With r2SCAN, we obtain for LiPaP2 (Pbcn) a volume of 20.7 Å3/atom.
With r2SCAN+rVV10, we obtain for rhombohedral ScAlCl₆ (R3) a magnetization M of 0.00 μB per atom.
Calculations on KBiNb2O7 (P1) with HSE06 yield a heat of formation of -2.34 eV/atom.
Calculations on LaCuGeTe2Se (Cmcm) with r2SCAN+rVV10 yield a heat of formation of -0.87 eV/atom.
With r2SCAN, we obtain for tetragonal KCu₁₀Se₂ (P4/mmm) an electrical resistivity due to phonon scattering at 300 K in the direction of highest conductivity, calculated with r²SCAN of 13.06 μΩ·cm, a ratio of the largest to the smallest principal resistivity calculated with r2SCAN of 8.35, a Ziman resistivity ρe-ph at T = 77 K of 3.61 μΩ·cm, a phonon-limited (1/ρ)(dρ/dT) at T = 300 K from r2SCAN of 0.35 % per K, a r2SCAN Drude scattering time τ at 300 K of 17.7 fs and a Drude plasma frequency calculated with r2SCAN of 3.87 eV.
Calculations on cubic LiHo₂Al (Fm3̄m) with PBEsol yield a thermal pressure coefficient at 300 K (PBEsol) of 1.75 MPa/K and a magnitude of the PBEsol isochoric thermal pressure coefficient γV at 300 K of 1.75 MPa/K.
Calculations on orthorhombic CsCu₃NiTe₃ (Pmm2) with r2SCAN+rVV10 yield a volume of 24.0 Å3/atom.
With r2SCAN, we obtain for cubic ZrPtBi (F4̄3m) a volume of 23.5 Å3/atom.